Relaxed structures from a DFT study of the reaction O-H* + O-SiCl3* → (O)2SiCl2* + HCl (later ligand exchange; following O-H* + SiCl4 → O-SiCl3* + HCl; the grafted Si is bonded to two O and one OH of the surface) on hydroxylated monoclinic HfO2(001), with 7.6 bridging OH per nm²

They can include metastable forms, forms that only their symmetry keeps from distorting, and reference structures, such as a clean host or a free molecule. Many lattices were held, and may come from another functional. Learned potentials proposed many of the starting structures, and made any amorphous part.

A slab (3 Cl, 15 H, 32 Hf, 72 O and 1 Si atoms), relaxed in r2SCAN+rVV10 with the first 36 atoms held:
123
Lattice="10.179 0 0 0 10.3684 0 0 0 25" pbc="T T F"
H 3.292 1.962 6
H 8.381 1.962 6.001
H 3.289 7.146 6
H 8.379 7.145 6
O 3.831 1.323 6.473
O 8.92 1.323 6.473
O 3.829 6.508 6.472
O 8.919 6.507 6.472
H 0.565 0.193 6.641
H 5.654 0.192 6.641
H 0.564 5.377 6.64
H 5.653 5.374 6.643
O 4.339 3.886 6.775
O 9.429 3.885 6.775
O 4.34 9.069 6.774
O 9.429 9.069 6.774
O 1.188 0.791 7.1
O 6.277 0.791 7.099
O 1.187 5.975 7.099
O 6.276 5.973 7.1
Hf 2.993 4.966 7.691
Hf 8.083 4.966 7.691
Hf 2.994 10.15 7.691
Hf 8.083 10.15 7.691
Hf 5.069 2.405 7.925
Hf 10.159 2.406 7.924
Hf 5.069 7.59 7.924
Hf 10.158 7.59 7.924
O 1.733 3.438 8.218
O 6.823 3.437 8.218
O 1.733 8.621 8.218
O 6.823 8.621 8.218
O 3.591 1.225 9.029
O 8.681 1.225 9.029
O 3.591 6.409 9.028
O 8.681 6.409 9.028
O 4.033 3.887 9.309
O 9.122 3.887 9.315
O 4.034 9.07 9.302
O 9.123 9.072 9.303
O 0.813 1.648 9.826
O 5.902 1.647 9.829
O 0.81 6.829 9.835
O 5.903 6.827 9.826
Hf 2.459 2.777 10.199
Hf 7.553 2.771 10.2
Hf 2.463 7.957 10.193
Hf 7.552 7.955 10.191
Hf 4.693 0.218 10.649
Hf 9.787 0.219 10.645
Hf 4.699 5.4 10.649
Hf 9.791 5.399 10.663
O 6.391 4.262 10.945
O 1.296 9.447 10.933
O 6.381 9.442 10.935
O 1.299 4.26 10.953
O 3.125 1.334 11.596
O 8.219 1.328 11.592
O 3.131 6.511 11.591
O 8.215 6.514 11.601
O 3.624 3.843 11.873
O 8.707 3.842 11.893
O 3.614 9.026 11.854
O 8.704 9.03 11.851
O 0.362 0.905 12.516
O 5.44 0.899 12.52
O 0.354 6.079 12.54
O 5.456 6.082 12.518
Hf 7.133 4.935 12.82
Hf 2.067 4.952 12.837
Hf 2.054 10.134 12.805
Hf 7.141 10.144 12.799
Hf 4.264 7.57 13.249
Hf 9.361 7.592 13.242
Hf 4.268 2.398 13.263
Hf 9.391 2.39 13.279
O 0.872 3.51 13.633
O 5.974 3.464 13.604
O 0.844 8.691 13.599
O 5.943 8.693 13.616
O 2.708 1.284 14.166
O 7.804 1.272 14.157
O 2.708 6.475 14.159
O 7.792 6.459 14.179
O 3.157 9.136 14.405
O 8.243 9.126 14.405
O 8.28 3.925 14.487
O 3.198 3.96 14.453
O 4.998 1.707 15.233
O 10.105 1.735 15.236
O 4.974 6.953 15.189
O 10.037 6.955 15.232
Hf 1.706 2.747 15.546
Hf 6.71 2.715 15.526
Hf 1.661 7.936 15.516
Hf 6.716 7.937 15.473
Hf 8.893 5.394 15.73
Hf 3.73 0.183 15.788
Hf 8.859 0.194 15.764
Hf 3.764 5.417 15.879
O 5.684 4.43 16.246
O 0.448 4.377 16.317
O 0.497 9.59 16.309
O 5.573 9.568 16.307
O 2.202 6.389 16.634
O 2.354 1.23 16.702
O 7.557 1.309 16.708
H 1.09 5.047 16.687
O 7.323 6.273 16.706
H 1.127 10.228 16.723
H 6.197 10.174 16.757
O 2.95 8.945 16.933
O 8.04 8.882 16.858
O 2.941 3.794 16.96
O 7.907 3.936 17.1
H 3.46 8.351 17.496
H 3.425 3.326 17.655
Si 6.521 5.007 17.669
H 8.302 3.36 17.769
H 8.117 8.603 17.776
Cl 4.775 6.305 18.194
Cl 5.657 3.258 18.77
Cl 7.643 5.619 19.407

A slab (3 Cl, 15 H, 32 Hf, 72 O and 1 Si atoms), relaxed in r2SCAN+rVV10 with the first 36 atoms held:
123
Lattice="10.179 0 0 0 10.3684 0 0 0 25" pbc="T T F"
H 3.292 1.962 6
H 8.381 1.962 6.001
H 3.289 7.146 6
H 8.379 7.145 6
O 3.831 1.323 6.473
O 8.92 1.324 6.473
O 3.829 6.508 6.472
O 8.919 6.507 6.472
H 0.565 0.193 6.641
H 5.654 0.192 6.641
H 0.564 5.377 6.64
H 5.653 5.374 6.643
O 4.339 3.886 6.775
O 9.429 3.885 6.775
O 4.34 9.07 6.774
O 9.429 9.07 6.774
O 1.188 0.791 7.1
O 6.277 0.791 7.099
O 1.187 5.975 7.099
O 6.276 5.973 7.1
Hf 2.993 4.966 7.691
Hf 8.083 4.966 7.691
Hf 2.994 10.15 7.691
Hf 8.083 10.15 7.691
Hf 5.069 2.406 7.925
Hf 10.158 2.406 7.924
Hf 5.069 7.59 7.924
Hf 10.158 7.59 7.924
O 1.733 3.438 8.218
O 6.823 3.437 8.218
O 1.733 8.621 8.218
O 6.823 8.621 8.218
O 3.591 1.225 9.029
O 8.681 1.225 9.029
O 3.592 6.409 9.028
O 8.681 6.409 9.028
O 4.033 3.887 9.309
O 9.122 3.887 9.315
O 4.034 9.07 9.302
O 9.123 9.071 9.302
O 0.813 1.648 9.826
O 5.903 1.647 9.829
O 0.81 6.829 9.835
O 5.904 6.827 9.827
Hf 2.459 2.777 10.199
Hf 7.553 2.77 10.201
Hf 2.463 7.957 10.194
Hf 7.553 7.955 10.192
Hf 4.694 0.217 10.649
Hf 9.787 0.219 10.645
Hf 4.699 5.4 10.649
Hf 9.791 5.398 10.663
O 6.391 4.261 10.945
O 1.296 9.447 10.933
O 6.381 9.442 10.935
O 1.299 4.26 10.953
O 3.125 1.333 11.596
O 8.218 1.328 11.592
O 3.132 6.511 11.592
O 8.216 6.514 11.601
O 3.624 3.843 11.874
O 8.708 3.841 11.893
O 3.615 9.026 11.854
O 8.705 9.029 11.851
O 0.362 0.905 12.516
O 5.441 0.899 12.52
O 0.355 6.078 12.541
O 5.457 6.081 12.518
Hf 7.134 4.935 12.82
Hf 2.068 4.951 12.838
Hf 2.054 10.133 12.805
Hf 7.141 10.143 12.799
Hf 4.264 7.569 13.249
Hf 9.361 7.592 13.242
Hf 4.269 2.398 13.263
Hf 9.391 2.39 13.28
O 0.873 3.508 13.633
O 5.975 3.464 13.606
O 0.845 8.69 13.598
O 5.943 8.692 13.616
O 2.708 1.283 14.165
O 7.804 1.271 14.158
O 2.709 6.474 14.159
O 7.793 6.458 14.178
O 3.157 9.135 14.404
O 8.244 9.125 14.404
O 8.281 3.925 14.487
O 3.199 3.959 14.455
O 4.999 1.706 15.233
O 10.105 1.735 15.236
O 4.975 6.951 15.19
O 10.037 6.955 15.233
Hf 1.708 2.746 15.546
Hf 6.711 2.715 15.527
Hf 1.662 7.934 15.516
Hf 6.716 7.936 15.473
Hf 8.894 5.393 15.73
Hf 3.731 0.181 15.787
Hf 8.86 0.193 15.764
Hf 3.765 5.415 15.881
O 0.451 4.377 16.315
O 5.685 4.428 16.251
O 0.498 9.59 16.308
O 5.575 9.568 16.307
O 2.202 6.387 16.635
O 2.355 1.228 16.701
O 7.558 1.309 16.708
H 1.093 5.049 16.682
O 7.324 6.273 16.706
H 1.129 10.229 16.718
H 6.2 10.175 16.755
O 2.952 8.943 16.932
O 8.041 8.882 16.858
O 2.944 3.791 16.961
O 7.91 3.937 17.1
H 3.459 8.35 17.498
H 3.422 3.322 17.658
Si 6.524 5.008 17.672
H 8.306 3.36 17.769
H 8.121 8.598 17.774
Cl 4.776 6.303 18.196
Cl 5.669 3.263 18.78
Cl 7.651 5.63 19.405

A slab (3 Cl, 15 H, 32 Hf, 72 O and 1 Si atoms), relaxed in r2SCAN+rVV10 with the first 36 atoms held:
123
Lattice="10.179 0 0 0 10.3684 0 0 0 27.5" pbc="T T F"
H 3.292 1.962 6
H 8.381 1.962 6.001
H 3.289 7.146 6
H 8.379 7.145 6
O 3.831 1.323 6.473
O 8.92 1.324 6.473
O 3.829 6.508 6.472
O 8.919 6.507 6.472
H 0.565 0.193 6.641
H 5.654 0.192 6.641
H 0.564 5.377 6.64
H 5.653 5.374 6.643
O 4.339 3.886 6.775
O 9.429 3.885 6.775
O 4.34 9.07 6.774
O 9.429 9.07 6.774
O 1.188 0.791 7.1
O 6.277 0.791 7.099
O 1.187 5.975 7.099
O 6.276 5.973 7.1
Hf 2.993 4.966 7.691
Hf 8.083 4.966 7.691
Hf 2.994 10.15 7.691
Hf 8.083 10.15 7.691
Hf 5.069 2.406 7.925
Hf 10.158 2.406 7.924
Hf 5.069 7.59 7.924
Hf 10.158 7.59 7.924
O 1.733 3.438 8.218
O 6.823 3.437 8.218
O 1.733 8.621 8.218
O 6.823 8.621 8.218
O 3.591 1.225 9.029
O 8.681 1.225 9.029
O 3.592 6.409 9.028
O 8.681 6.409 9.028
O 4.033 3.887 9.309
O 9.122 3.887 9.315
O 4.034 9.07 9.302
O 9.123 9.071 9.302
O 0.813 1.648 9.826
O 5.903 1.647 9.829
O 0.81 6.829 9.835
O 5.903 6.826 9.827
Hf 2.459 2.777 10.199
Hf 7.553 2.77 10.2
Hf 2.463 7.958 10.194
Hf 7.552 7.955 10.192
Hf 4.694 0.218 10.649
Hf 9.787 0.219 10.645
Hf 4.699 5.4 10.649
Hf 9.791 5.399 10.663
O 6.391 4.261 10.945
O 1.296 9.447 10.933
O 6.381 9.442 10.935
O 1.299 4.26 10.953
O 3.125 1.333 11.596
O 8.219 1.328 11.592
O 3.132 6.511 11.592
O 8.216 6.514 11.601
O 3.624 3.843 11.873
O 8.707 3.841 11.892
O 3.614 9.026 11.854
O 8.705 9.03 11.851
O 0.362 0.905 12.516
O 5.441 0.9 12.52
O 0.355 6.079 12.54
O 5.456 6.081 12.518
Hf 7.133 4.935 12.819
Hf 2.068 4.951 12.837
Hf 2.054 10.133 12.806
Hf 7.141 10.143 12.798
Hf 4.264 7.569 13.249
Hf 9.361 7.592 13.241
Hf 4.269 2.398 13.263
Hf 9.392 2.39 13.278
O 0.873 3.51 13.633
O 5.975 3.463 13.605
O 0.845 8.69 13.599
O 5.943 8.693 13.615
O 2.708 1.283 14.165
O 7.805 1.271 14.157
O 2.709 6.475 14.16
O 7.792 6.459 14.177
O 3.158 9.136 14.405
O 8.244 9.125 14.403
O 8.281 3.925 14.485
O 3.199 3.959 14.454
O 4.999 1.705 15.232
O 10.106 1.736 15.234
O 4.975 6.952 15.19
O 10.037 6.955 15.232
Hf 1.708 2.748 15.545
Hf 6.711 2.715 15.525
Hf 1.662 7.935 15.516
Hf 6.716 7.936 15.472
Hf 8.894 5.393 15.729
Hf 3.731 0.181 15.788
Hf 8.86 0.194 15.762
Hf 3.764 5.416 15.88
O 5.684 4.428 16.247
O 0.449 4.377 16.316
O 0.499 9.592 16.308
O 5.575 9.569 16.309
O 2.201 6.388 16.635
O 2.356 1.231 16.701
O 7.557 1.307 16.707
H 1.09 5.05 16.683
O 7.323 6.271 16.705
H 1.129 10.228 16.721
H 6.2 10.179 16.75
O 2.951 8.944 16.933
O 8.043 8.88 16.854
O 2.943 3.794 16.961
O 7.908 3.934 17.097
H 3.453 8.353 17.505
H 3.423 3.324 17.657
Si 6.523 5.005 17.668
H 8.304 3.356 17.764
H 8.114 8.607 17.774
Cl 4.778 6.303 18.194
Cl 5.662 3.256 18.771
Cl 7.649 5.618 19.404

A slab (3 Cl, 15 H, 32 Hf, 72 O and 1 Si atoms), relaxed in r2SCAN+rVV10 with the first 36 atoms held:
123
Lattice="10.179 0 0 0 10.3684 0 0 0 27.5" pbc="T T F"
H 3.292 1.962 6
H 8.381 1.962 6.001
H 3.289 7.146 6
H 8.379 7.145 6
O 3.831 1.323 6.473
O 8.92 1.324 6.473
O 3.829 6.508 6.472
O 8.919 6.507 6.472
H 0.565 0.193 6.641
H 5.654 0.192 6.641
H 0.564 5.377 6.64
H 5.653 5.374 6.643
O 4.339 3.886 6.775
O 9.429 3.885 6.775
O 4.34 9.07 6.774
O 9.429 9.07 6.774
O 1.188 0.791 7.1
O 6.277 0.791 7.099
O 1.187 5.975 7.099
O 6.276 5.973 7.1
Hf 2.993 4.966 7.691
Hf 8.083 4.966 7.691
Hf 2.994 10.15 7.691
Hf 8.083 10.15 7.691
Hf 5.069 2.406 7.925
Hf 10.158 2.406 7.924
Hf 5.069 7.59 7.924
Hf 10.158 7.59 7.924
O 1.733 3.438 8.218
O 6.823 3.437 8.218
O 1.733 8.621 8.218
O 6.823 8.621 8.218
O 3.591 1.225 9.029
O 8.681 1.225 9.029
O 3.592 6.409 9.028
O 8.681 6.409 9.028
O 4.037 3.885 9.312
O 9.116 3.885 9.322
O 4.035 9.069 9.301
O 9.122 9.069 9.299
O 0.817 1.646 9.816
O 5.907 1.638 9.82
O 0.812 6.825 9.829
O 5.913 6.815 9.818
Hf 2.46 2.776 10.196
Hf 7.545 2.774 10.207
Hf 2.464 7.954 10.189
Hf 7.553 7.956 10.191
Hf 4.689 0.22 10.645
Hf 9.785 0.224 10.641
Hf 4.714 5.396 10.655
Hf 9.79 5.4 10.661
O 1.296 4.258 10.946
O 1.293 9.446 10.923
O 6.368 9.43 10.942
O 6.39 4.245 10.982
O 3.129 1.336 11.589
O 8.213 1.332 11.597
O 3.14 6.505 11.589
O 8.213 6.516 11.616
O 8.699 9.035 11.84
O 3.626 3.847 11.881
O 8.707 3.853 11.917
O 3.609 9.024 11.85
O 0.366 0.925 12.492
O 5.457 0.93 12.5
O 0.367 6.091 12.515
O 5.481 6.102 12.509
Hf 2.057 4.941 12.83
Hf 2.047 10.133 12.791
Hf 7.136 10.146 12.788
Hf 7.161 4.955 12.868
Hf 4.247 7.547 13.24
Hf 9.362 7.587 13.237
Hf 4.284 2.406 13.266
Hf 9.381 2.392 13.287
O 0.87 3.493 13.618
O 0.825 8.726 13.598
O 5.9 8.72 13.633
O 5.958 3.525 13.665
O 2.73 1.266 14.145
O 2.691 6.459 14.146
O 7.785 1.282 14.165
O 7.795 6.486 14.235
O 3.152 9.115 14.402
O 8.224 9.141 14.375
O 3.185 3.934 14.464
O 8.296 3.956 14.557
O 5.031 1.685 15.211
O 10.12 1.652 15.194
O 4.978 6.871 15.165
O 10.077 6.95 15.152
Hf 6.682 7.942 15.443
Hf 1.698 2.698 15.504
Hf 6.76 2.699 15.51
Hf 1.659 7.955 15.518
Hf 3.756 0.169 15.764
Hf 8.845 0.157 15.772
Hf 3.687 5.408 15.883
Hf 8.968 5.481 15.894
O 0.403 4.212 16.272
O 5.584 9.559 16.325
O 0.469 9.566 16.355
O 5.5 4.213 16.483
O 2.239 6.446 16.625
O 2.417 1.24 16.695
O 7.551 1.292 16.725
O 7.172 6.259 16.723
O 8.032 8.828 16.849
H 6.202 10.124 16.828
H 1.102 10.172 16.798
O 2.948 8.979 16.94
O 2.796 3.815 17.006
H 0.902 4.658 16.985
O 7.808 3.942 17.11
H 8.517 8.273 17.485
H 3.428 8.359 17.499
H 3.288 3.217 17.576
Si 6.42 5.055 17.566
H 8.22 3.432 17.82
Cl 9.673 6.312 18.167
Cl 4.715 6.354 18.188
Cl 6.671 4.479 19.539

A slab (3 Cl, 15 H, 32 Hf, 72 O and 1 Si atoms), relaxed in r2SCAN+rVV10 with the first 36 atoms held:
123
Lattice="10.179 0 0 0 10.3684 0 0 0 27.5" pbc="T T F"
H 3.292 1.962 6
H 8.381 1.962 6.001
H 3.289 7.146 6
H 8.379 7.145 6
O 3.831 1.323 6.473
O 8.92 1.324 6.473
O 3.829 6.508 6.472
O 8.919 6.507 6.472
H 0.565 0.193 6.641
H 5.654 0.192 6.641
H 0.564 5.377 6.64
H 5.653 5.374 6.643
O 4.339 3.886 6.775
O 9.429 3.885 6.775
O 4.34 9.07 6.774
O 9.429 9.07 6.774
O 1.188 0.791 7.1
O 6.277 0.791 7.099
O 1.187 5.975 7.099
O 6.276 5.973 7.1
Hf 2.993 4.966 7.691
Hf 8.083 4.966 7.691
Hf 2.994 10.15 7.691
Hf 8.083 10.15 7.691
Hf 5.069 2.406 7.925
Hf 10.158 2.406 7.924
Hf 5.069 7.59 7.924
Hf 10.158 7.59 7.924
O 1.733 3.438 8.218
O 6.823 3.437 8.218
O 1.733 8.621 8.218
O 6.823 8.621 8.218
O 3.591 1.225 9.029
O 8.681 1.225 9.029
O 3.592 6.409 9.028
O 8.681 6.409 9.028
O 4.034 3.885 9.311
O 9.123 3.89 9.309
O 4.036 9.072 9.3
O 9.12 9.068 9.301
O 5.907 1.638 9.82
O 0.808 1.655 9.833
O 0.806 6.838 9.842
O 5.908 6.817 9.82
Hf 2.46 2.778 10.203
Hf 7.553 2.771 10.193
Hf 2.468 7.956 10.192
Hf 7.55 7.954 10.194
Hf 4.69 0.223 10.647
Hf 9.788 0.211 10.642
Hf 4.698 5.4 10.653
Hf 9.794 5.398 10.661
O 1.314 4.284 10.935
O 1.303 9.449 10.92
O 6.371 9.436 10.942
O 6.377 4.243 10.959
O 3.124 1.331 11.593
O 8.218 1.324 11.588
O 3.126 6.507 11.601
O 8.213 6.513 11.611
O 3.618 9.019 11.849
O 3.63 3.847 11.884
O 8.705 3.835 11.861
O 8.697 9.024 11.85
O 0.353 0.874 12.511
O 5.455 0.935 12.507
O 5.469 6.105 12.501
O 0.336 6.058 12.563
Hf 2.064 4.946 12.84
Hf 7.147 4.948 12.813
Hf 2.059 10.133 12.791
Hf 7.135 10.149 12.791
Hf 9.389 2.385 13.247
Hf 4.292 2.417 13.286
Hf 4.251 7.554 13.256
Hf 9.35 7.586 13.261
O 0.917 3.432 13.549
O 0.835 8.69 13.587
O 5.904 8.72 13.634
O 5.961 3.539 13.671
O 2.727 1.278 14.151
O 7.798 1.289 14.152
O 2.685 6.477 14.176
O 7.76 6.453 14.219
O 8.336 3.934 14.424
O 3.147 9.133 14.394
O 8.218 9.143 14.389
O 3.191 3.966 14.475
O 5.018 1.718 15.235
O 10.096 1.723 15.218
O 4.984 6.888 15.188
O 9.99 7.015 15.25
Hf 1.696 2.72 15.497
Hf 6.78 2.733 15.531
Hf 1.626 7.961 15.506
Hf 6.689 7.976 15.469
Hf 3.748 0.186 15.764
Hf 8.839 0.198 15.764
Hf 8.885 5.37 15.757
Hf 3.681 5.431 15.923
O 0.48 4.392 16.108
O 0.478 9.602 16.336
O 5.576 9.582 16.324
O 5.463 4.262 16.48
H 1.071 5.044 16.574
O 2.133 6.413 16.648
O 2.392 1.241 16.694
O 7.486 1.263 16.697
H 1.116 10.232 16.744
O 7.264 6.385 16.789
H 6.207 10.201 16.756
O 7.798 4.03 16.932
O 8.029 8.909 16.871
O 2.948 8.95 16.913
O 2.787 3.815 17.004
Si 6.539 5.047 17.46
H 3.455 8.346 17.47
H 8.468 8.388 17.549
H 3.289 3.221 17.568
Cl 4.709 6.361 18.181
Cl 9.857 6.238 18.527
H 8.813 5.687 19.095
Cl 6.9 4.686 19.496

A slab (2 Cl, 14 H, 32 Hf, 72 O and 1 Si atoms), relaxed in r2SCAN+rVV10 with the first 36 atoms held:
121
Lattice="10.179 0 0 0 10.3684 0 0 0 27.5" pbc="T T F"
H 3.292 1.962 6
H 8.381 1.962 6.001
H 3.289 7.146 6
H 8.379 7.145 6
O 3.831 1.323 6.473
O 8.92 1.324 6.473
O 3.829 6.508 6.472
O 8.919 6.507 6.472
H 0.565 0.193 6.641
H 5.654 0.192 6.641
H 0.564 5.377 6.64
H 5.653 5.374 6.643
O 4.339 3.886 6.775
O 9.429 3.885 6.775
O 4.34 9.07 6.774
O 9.429 9.07 6.774
O 1.188 0.791 7.1
O 6.277 0.791 7.099
O 1.187 5.975 7.099
O 6.276 5.973 7.1
Hf 2.993 4.966 7.691
Hf 8.083 4.966 7.691
Hf 2.994 10.15 7.691
Hf 8.083 10.15 7.691
Hf 5.069 2.406 7.925
Hf 10.158 2.406 7.924
Hf 5.069 7.59 7.924
Hf 10.158 7.59 7.924
O 1.733 3.438 8.218
O 6.823 3.437 8.218
O 1.733 8.621 8.218
O 6.823 8.621 8.218
O 3.591 1.225 9.029
O 8.681 1.225 9.029
O 3.592 6.409 9.028
O 8.681 6.409 9.028
O 4.032 3.885 9.312
O 9.125 3.89 9.306
O 4.036 9.073 9.302
O 9.121 9.069 9.303
O 5.907 1.638 9.821
O 0.809 1.654 9.833
O 0.809 6.836 9.84
O 5.908 6.818 9.819
Hf 2.459 2.778 10.205
Hf 7.555 2.769 10.191
Hf 2.467 7.958 10.193
Hf 7.55 7.955 10.194
Hf 9.789 0.212 10.644
Hf 4.69 0.225 10.651
Hf 4.694 5.402 10.65
Hf 9.796 5.397 10.66
O 1.311 4.276 10.946
O 1.303 9.45 10.924
O 6.372 9.438 10.944
O 6.374 4.243 10.952
O 3.123 1.333 11.597
O 8.218 1.323 11.587
O 3.124 6.509 11.601
O 8.214 6.512 11.605
O 3.628 3.85 11.891
O 8.705 3.833 11.852
O 3.62 9.022 11.852
O 8.697 9.026 11.854
O 0.358 0.881 12.514
O 5.452 0.934 12.515
O 5.467 6.108 12.493
O 0.339 6.061 12.559
Hf 7.137 4.945 12.797
Hf 2.07 4.954 12.848
Hf 2.063 10.135 12.797
Hf 7.135 10.148 12.794
Hf 9.395 2.389 13.244
Hf 4.282 2.418 13.294
Hf 4.256 7.557 13.258
Hf 9.353 7.587 13.258
O 0.903 3.465 13.582
O 0.838 8.689 13.586
O 5.917 8.715 13.636
O 5.952 3.538 13.668
O 7.805 1.287 14.148
O 2.713 1.286 14.162
O 2.695 6.485 14.18
O 7.755 6.454 14.203
O 8.319 3.926 14.39
O 3.151 9.137 14.396
O 8.229 9.136 14.402
O 3.19 3.973 14.489
O 5.011 1.72 15.242
O 10.082 1.756 15.231
O 5.005 6.88 15.174
O 9.999 6.994 15.242
Hf 1.689 2.749 15.527
Hf 6.774 2.728 15.526
Hf 1.624 7.959 15.509
Hf 6.699 7.966 15.473
Hf 8.882 5.344 15.704
Hf 3.735 0.189 15.772
Hf 8.846 0.207 15.757
Hf 3.704 5.441 15.944
O 0.47 4.423 16.198
O 0.496 9.628 16.304
O 5.569 9.583 16.312
O 5.498 4.283 16.481
H 1.089 5.117 16.581
O 2.131 6.405 16.648
O 7.468 1.244 16.69
O 2.381 1.256 16.702
H 6.211 10.243 16.668
H 1.13 10.262 16.713
O 7.342 6.359 16.804
O 8.054 8.893 16.841
O 7.839 3.996 16.905
O 2.944 8.951 16.914
O 2.819 3.824 17.018
Si 6.605 5.017 17.474
H 3.453 8.352 17.478
H 3.313 3.228 17.587
H 8.033 8.711 17.783
Cl 4.74 6.457 18.144
Cl 6.829 4.614 19.47

A slab (2 Cl, 14 H, 32 Hf, 72 O and 1 Si atoms), relaxed in r2SCAN+rVV10 with the first 36 atoms held:
121
Lattice="10.179 0 0 0 10.3684 0 0 0 27.5" pbc="T T F"
H 3.292 1.962 6
H 8.381 1.962 6.001
H 3.289 7.146 6
H 8.379 7.145 6
O 3.831 1.323 6.473
O 8.92 1.324 6.473
O 3.829 6.508 6.472
O 8.919 6.507 6.472
H 0.565 0.193 6.641
H 5.654 0.192 6.641
H 0.564 5.377 6.64
H 5.653 5.374 6.643
O 4.339 3.886 6.775
O 9.429 3.885 6.775
O 4.34 9.07 6.774
O 9.429 9.07 6.774
O 1.188 0.791 7.1
O 6.277 0.791 7.099
O 1.187 5.975 7.099
O 6.276 5.973 7.1
Hf 2.993 4.966 7.691
Hf 8.083 4.966 7.691
Hf 2.994 10.15 7.691
Hf 8.083 10.15 7.691
Hf 5.069 2.406 7.925
Hf 10.158 2.406 7.924
Hf 5.069 7.59 7.924
Hf 10.158 7.59 7.924
O 1.733 3.438 8.218
O 6.823 3.437 8.218
O 1.733 8.621 8.218
O 6.823 8.621 8.218
O 3.591 1.225 9.029
O 8.681 1.225 9.029
O 3.592 6.409 9.028
O 8.681 6.409 9.028
O 4.032 3.885 9.311
O 9.125 3.89 9.306
O 4.036 9.072 9.301
O 9.12 9.069 9.303
O 5.907 1.639 9.821
O 0.808 1.654 9.833
O 0.808 6.836 9.84
O 5.908 6.818 9.819
Hf 2.458 2.778 10.205
Hf 7.555 2.769 10.191
Hf 2.467 7.958 10.193
Hf 7.549 7.954 10.194
Hf 4.69 0.225 10.65
Hf 9.788 0.211 10.644
Hf 4.694 5.402 10.65
Hf 9.796 5.397 10.66
O 1.312 4.277 10.945
O 1.303 9.449 10.924
O 6.372 9.436 10.944
O 6.374 4.243 10.951
O 3.125 1.333 11.597
O 8.219 1.323 11.587
O 3.125 6.509 11.601
O 8.215 6.513 11.606
O 3.628 3.849 11.89
O 8.706 3.834 11.851
O 3.62 9.021 11.851
O 8.697 9.026 11.855
O 0.358 0.881 12.514
O 5.453 0.933 12.514
O 5.468 6.107 12.493
O 0.339 6.061 12.56
Hf 7.138 4.945 12.798
Hf 2.069 4.953 12.848
Hf 2.062 10.134 12.797
Hf 7.134 10.147 12.795
Hf 9.395 2.388 13.243
Hf 4.283 2.416 13.292
Hf 4.256 7.557 13.257
Hf 9.353 7.587 13.26
O 0.904 3.462 13.58
O 0.837 8.69 13.587
O 5.916 8.713 13.635
O 5.953 3.536 13.666
O 7.805 1.286 14.148
O 2.714 1.285 14.161
O 2.695 6.484 14.18
O 7.756 6.451 14.205
O 8.32 3.925 14.39
O 3.149 9.136 14.395
O 8.226 9.136 14.403
O 3.19 3.972 14.487
O 5.011 1.72 15.24
O 10.084 1.755 15.231
O 5.005 6.877 15.174
O 9.998 6.997 15.243
Hf 1.69 2.748 15.526
Hf 6.775 2.728 15.524
Hf 1.624 7.959 15.509
Hf 6.698 7.963 15.474
Hf 8.883 5.342 15.705
Hf 3.737 0.189 15.77
Hf 8.846 0.206 15.758
Hf 3.704 5.439 15.943
O 0.474 4.427 16.19
O 0.495 9.627 16.307
O 5.571 9.582 16.309
O 5.498 4.28 16.477
H 1.094 5.127 16.568
O 2.127 6.401 16.647
O 7.469 1.245 16.69
O 2.383 1.253 16.701
H 6.211 10.241 16.668
H 1.13 10.264 16.711
O 7.343 6.359 16.81
O 8.053 8.894 16.84
O 7.841 3.997 16.904
O 2.948 8.946 16.91
O 2.82 3.821 17.017
Si 6.602 5.014 17.473
H 3.456 8.35 17.477
H 3.314 3.226 17.587
H 8.055 8.693 17.779
Cl 4.739 6.452 18.143
Cl 6.812 4.583 19.466
